First-principles data

Crystal & System & Method & Remark & 0 K thermochemical threshold energy [eV] \\
\hline
the gas-phase dissociative ionization e⁻ + Ir(hfac)(C2H4)2 → Ir(hfac)(C2H4)⁺ + C2H4 + 2 e⁻ & hfac: hexafluoroacetylacetonato & ωB97M-V//ωB97X-D3(BJ) & not checked against measurements & 9.98 \\
gas-phase dissociative ionization e⁻ + SbMe2 → SbMe + CH3⁺ + 2 e⁻ & - & ωB97M-V//ωB97X-D3(BJ) & not checked against measurements & 12.03 \\
the gas-phase dissociative ionization e⁻ + Zn(SMe)2 → Zn(SMe)⁺ + SMe + 2 e⁻ & - & PBE0-D3(BJ)//ωB97X-D3(BJ) & not checked against measurements & 10.99 \\
dissociative electron ionisation of isolated Co(SiCl$_{3}$)(CO)$_{4}$ (products: Co(SiCl$_{3}$)(CO)$_{3}$, CO⁺, 2 e⁻) & - & B2GP-PLYP-D3(BJ)//ωB97X-D3(BJ) & not checked against measurements; the double hybrid and the other functionals disagree & 16.22 \\
gas-phase dissociative electron attachment e⁻ + MoO(acac)2 → MoO(acac)⁻ + acac & acac: acetylacetonato & PBE0-D3(BJ)//ωB97X-D3(BJ) & not checked against measurements & 3.16 \\
the gas-phase ion-pair formation e⁻ + MoCpF2 → MoF2⁺ + Cp⁻ + e⁻ & - & r2SCAN-D4//ωB97X-D3(BJ) & not checked against measurements; a ground state's spin is unsure & 10.65 \\
dissociative electron ionisation of an isolated IrH$_{2}$F$_{2}$ molecule giving neutral IrH$_{2}$F, F⁺ and 2 outgoing electrons & - & CCSD(T)//ωB97X-D3(BJ) & not checked against measurements & 21.44 \\
gas-phase dissociative ionization e⁻ + MoCl4(OMe) → MoCl4⁺ + OCH3 + 2 e⁻ & - & B2GP-PLYP-D3(BJ)//ωB97X-D3(BJ) & not checked against measurements & 11.09 \\
the gas-phase dissociative electron attachment e⁻ + ZrF2(NMe2) → ZrF(NMe2) + F⁻ & - & r2SCAN-D4//ωB97X-D3(BJ) & not checked against measurements; a ground state's spin is unsure & 3.70 \\
dissociative electron attachment to gas-phase WCl$_{4}$(NH$_{2}$) producing WCl$_{4}$⁻ and NH$_{2}$ & - & B2GP-PLYP-D3(BJ)//ωB97X-D3(BJ) & not checked against measurements & 1.13 \\
electron-impact fragmentation of MoCl$_{2}$Br gas into the cation MoClBr⁺ and the atomic anion Cl⁻ & - & ωB97M-V//ωB97X-D3(BJ) & not checked against measurements & 8.94 \\
the gas-phase dissociative ionization e⁻ + SbHBr2 → SbHBr⁺ + Br + 2 e⁻ & - & ωB97M-V//ωB97X-D3(BJ) & not checked against measurements & 10.97 \\
gas-phase ion-pair formation e⁻ + InMe2(OH) → InMe2⁺ + OH⁻ + e⁻ & - & CCSD(T)//ωB97X-D3(BJ) & not checked against measurements & 8.12 \\
F atom elimination from AlHF upon gas-phase electron capture to leave the AlH⁻ anion & - & PBE0-D3(BJ)//ωB97X-D3(BJ) & not checked against measurements & 4.93 \\
gas-phase electron–CrO$_{2}$F collision process yielding the CrO$_{2}$⁺ fragment ion, a neutral F atom and 2 free electrons & - & B2GP-PLYP-D3(BJ)//ωB97X-D3(BJ) & not checked against measurements; the double hybrid and the other functionals disagree; spin-contaminated & 12.02 \\
gas-phase electron-impact dissociative ionization CrH + e⁻ → H⁺ + Cr + 2e⁻ & - & CCSD(T)//ωB97X-D3(BJ) & not checked against measurements & 15.83 \\
gas-phase dissociative electron attachment e⁻ + HfCl(OMe)3 → HfCl(OMe)2⁻ + OCH3 & - & r2SCAN-D4//ωB97X-D3(BJ) & not checked against measurements & 4.48 \\
Cl atom elimination from ReO$_{3}$Cl upon gas-phase electron capture to leave the ReO$_{3}$⁻ anion & - & PBE0-D3(BJ)//ωB97X-D3(BJ) & not checked against measurements & 0.84 \\
electron-impact fragmentation of WHCl$_{3}$ gas into the cation WCl$_{3}$⁺ and the atomic anion H⁻ & - & ωB97M-V//ωB97X-D3(BJ) & not checked against measurements; a ground state's spin is unsure & 10.37 \\
EI fragmentation pathway TaH + e⁻ → Ta⁺ + H + 2e⁻ (gas phase) & - & B2GP-PLYP-D3(BJ)//ωB97X-D3(BJ) & not checked against measurements; includes a large, rough spin-orbit shift; a ground state's spin is unsure; an atom's spin-orbit lowering may be too small & 9.89 \\
gas-phase electron-impact dissociative ionization e + RhBr(CO)$_{3}$ → RhBr(CO)$_{2}$⁺ + CO + 2e & - & CCSD(T)//ωB97X-D3(BJ) & not checked against measurements & 10.60 \\
the gas-phase dissociative electron attachment e⁻ + HfH(NMe2)3 → HfH(NMe2)2⁻ + NMe2 & - & ωB97M-V//ωB97X-D3(BJ) & not checked against measurements & 4.28 \\
gas-phase electron–CFClBrI collision process yielding the CFClBr⁺ fragment ion, a neutral I atom and 2 free electrons & - & ωB97M-V//ωB97X-D3(BJ) & - & 9.82 \\
gas-phase electron–HOCH$_{2}$CH$_{2}$OH collision process yielding the HOCHCH$_{2}$OH⁺ fragment ion, a neutral H atom and 2 free electrons & parent molecule: ethylene glycol & ωB97M-V//ωB97X-D3(BJ) & - & 10.53 \\